Q: What does r²SCAN+U give for Li5Ti2V3O10 in P-1?
A: The incompressibility is 131 GPa.

Task: estimate the r2SCAN meta-GGA result for CoFeSi in No. 164.
Answer: incompressibility 245 GPa